r2SCAN predicts that SrIrZn2Ga (space group P4/mmm) has a reflectance (450 nm) of 43 %, a reflectance (550 nm) of 37 %, a reflectance (633 nm) of 37 % and a reflectance (650 nm) of 36 %.
r2SCAN gives LaRhCN (space group P4/nmm) a reflectance (450 nm) of 41 %, a reflectance (550 nm) of 34 %, a reflectance (633 nm) of 32 % and a reflectance (650 nm) of 33 %.
r2SCAN+rVV10 predicts that Sr3Au4Bi4 (space group Immm) has a reflectance (450 nm) of 46 %, a reflectance (550 nm) of 46 %, a reflectance (633 nm) of 44 % and a reflectance (650 nm) of 44 %.
r2SCAN predicts that RhPtZn6 (space group Pmm2) has a reflectance (450 nm) of 49 %, a reflectance (550 nm) of 58 %, a reflectance (633 nm) of 63 % and a reflectance (650 nm) of 65 %.
r2SCAN gives SrPt3Rh4O12 (space group Im-3) a reflectance (450 nm) of 36 %, a reflectance (550 nm) of 37 %, a reflectance (633 nm) of 29 % and a reflectance (650 nm) of 29 %.
r2SCAN predicts that CaNiGeN (space group P4/nmm) has a reflectance (450 nm) of 30 %, a reflectance (550 nm) of 39 %, a reflectance (633 nm) of 33 % and a reflectance (650 nm) of 33 %.
r2SCAN predicts that CaPdIn (space group P-62m) has a reflectance (450 nm) of 42 %, a reflectance (550 nm) of 59 %, a reflectance (633 nm) of 73 % and a reflectance (650 nm) of 72 %.
r2SCAN gives Mg3TiPt2 (space group Fd-3m) a reflectance (450 nm) of 57 %, a reflectance (550 nm) of 61 %, a reflectance (633 nm) of 60 % and a reflectance (650 nm) of 60 %.
r2SCAN predicts that Sr2Ca6Au (space group Fm-3m) has a reflectance (450 nm) of 59 %, a reflectance (550 nm) of 70 %, a reflectance (633 nm) of 71 % and a reflectance (650 nm) of 71 %.
r2SCAN predicts that Mg16GaAl12 (space group I-43m) has a reflectance (450 nm) of 86 %, a reflectance (550 nm) of 86 %, a reflectance (633 nm) of 85 % and a reflectance (650 nm) of 85 %.
r2SCAN gives BaAgZn2 (space group Cmcm) a reflectance (450 nm) of 54 %, a reflectance (550 nm) of 57 %, a reflectance (633 nm) of 59 % and a reflectance (650 nm) of 60 %.
r2SCAN predicts that Sc2ZrZn (space group Imm2) has a reflectance (450 nm) of 55 %, a reflectance (550 nm) of 53 %, a reflectance (633 nm) of 54 % and a reflectance (650 nm) of 55 %.